Calculated properties

Si on Sb's site in Mg4Sb2O9 (space group P-3c1) was studied in r²SCAN with HSE06 band edges (remark: further charges may be stable), where its (0/-1) level relative to the valence band maximum equals 2.19 eV and its (0/-1) level's depth below the conduction band minimum equals 2.63 eV.
Within HSE06, the (110) surface of AgMg2InSe4 (space group Cm) (ending in Ag over Se, from the bulk band edges) is found to have an ionization potential (IP) of 5.66 eV.
Within HSE06, boron replacing oxygen (B(O)) in α-alumina (space group R-3c, #167) (remark: further charges may be stable) is found to have a 300 K emission peak width (FWHM) for capture of a VBM hole by the +1 charge state of 0.92 eV.
Within HSE06, S vacancy in K2ThSeS2 (space group C2/m) (remark: further charges may be stable) is found to have a (+2/+1) level relative to the valence band maximum of 2.22 eV, a (+2/+1) level's depth below the conduction band minimum of 1.44 eV, a (+1/0) level relative to the valence band maximum of 3.12 eV and a (+1/0) level's depth below the conduction band minimum of 0.55 eV.